Calculated properties

Calculations on a neutral Bi vacancy in Bi2O(SO4)2 (P-1) (site 2i at 0.32 0.7 0.63, Bi-rich) with r2SCAN yield an energy of formation of 7.14 eV. Calculations on the (110) face of TiVO4 (C2/m) (O-terminated, with O and V beneath) with r2SCAN+U yield a surface energy of 0.87 J m-2.